Computed values

With r2SCAN shifted to the HSE06 gap, we obtain for ZnAu2(SO4)4 (Fdd2, no. 43) an optical absorption edge at 1 μm⁻¹ (direct transitions only) of 3.70 eV, a computed E_onset − Eg of 0.12 eV, an optical absorption edge at 10 μm⁻¹ (direct transitions only) of 3.79 eV, a direct absorption coefficient at 589 nm of 0.00 per μm and an ideal solar cell efficiency η (thickness L = 0.5 μm, direct absorption) of 0.6 %.

With r2SCAN shifted to the HSE06 gap, we obtain for Ca3Sn2Si4O14 (C2/c, no. 15) an optical absorption edge at 1 μm⁻¹ (direct transitions only) of 4.53 eV, a computed E_onset − Eg of 0.18 eV, an optical absorption edge at 10 μm⁻¹ (direct transitions only) of 4.66 eV, a direct absorption coefficient at 589 nm of 0.00 per μm and an ideal solar cell efficiency η (thickness L = 0.5 μm, direct absorption) of 0.0 %.